{"compound": "BaSr₂Sc₂O₆", "space_group": "I4/mmm", "method": "PBEsol", "incompressibility [GPa]": 108}
{"compound": "YTaAl", "space_group": "P4/nmm", "method": "PET-OMAD-S (machine-learned potential)", "incompressibility [GPa]": 81}
{"compound": "In₅N₂PAs₂", "space_group": "R3m", "method": "PET-OMAD-S (machine-learned potential)", "incompressibility [GPa]": 72}
{"compound": "Mg₃Lu₂ScN₃O₃", "space_group": "C2/m", "method": "SevenNet-l3i5 (machine-learned potential)", "incompressibility [GPa]": 164}